Calculated properties

* 7.9 N atoms/nm² at the interface between CsCl-type RuAl(110) and CsCl-type RuAl(110), layers listed bottom to top, close-packed directions aligned: RPBE (remark: the same calculation in r2SCAN missed its lab check; an idealized interface; a lower structure may exist) W_sep at the weakest cut 2.12 J/m2
* baddeleyite-type hafnium(IV) oxide, Vac_O-Vac_O pair, charge -3, spin 1/2, on the O site with 4 Hf at a mean 2.20 Å and the O site with 4 Hf at a mean 2.20 Å, about Ci symmetry, nucleus: O with 3 Hf at 1.99 to 2.38 Å, 4.67 Å from the atom with the most spin, mean of 2 alike: r2SCAN on HSE06 geometries ¹⁷O quadrupolar coupling constant CQ -0.44 MHz, Voronoi spin population of the atom 0.004 electrons